[harmonic transition-state theory on optB88-vdW//rev-vdW-DF2] cyclo[C(CHC)CHCHCHCHCH]* + * → cyclo[C(CC)CHCHCHCHCH]* + H* over Mo(111) (remark: the same calculation in rev-vdW-DF2 missed its lab check on barriers): log10 of the forward rate constant in s⁻¹ (200 °C) = 4.2, log10 of the forward rate constant in s⁻¹ (300 °C) = 5.8, log10 of the forward rate constant in s⁻¹ (400 °C) = 7.0, log10 of the backward rate constant in s⁻¹ (300 °C, per site at unit coverages) = 3.9
[harmonic transition-state theory on optB88-vdW//rev-vdW-DF2] the reaction CH3CH2C(C)O* + O* → CH3CHC(C)O* + OH* on Ru(10-15) (remark: the same calculation in rev-vdW-DF2 missed its lab check on barriers): log10 of the forward rate constant in s⁻¹ (200 °C, per site at unit coverages) = -0.1, log10 of the forward rate constant in s⁻¹ (300 °C, per site at unit coverages) = 2.2, log10 of the forward rate constant in s⁻¹ (400 °C, per site at unit coverages) = 3.8, log10 of the backward rate constant in s⁻¹ (300 °C, per site at unit coverages) = 2.5